Formula  Space group  System  Theory  Calculated bandgap [eV]
Zr$_{3}$HfSTe$_{7}$  P3m1, trigonal  under an applied pressure of 6 GPa  HSE12  0.0
PbGeSi  P-3m1  +1.2% biaxial strain in the (0001) plane  PBEsol  0.0
Mo3GaC2  P63/mmc  on the lattice of Nb3GaC2  AM05  0.0
RuIrNi3Al5  P-1  P-1 order with 33% unlike pairs  PBEsol  0.0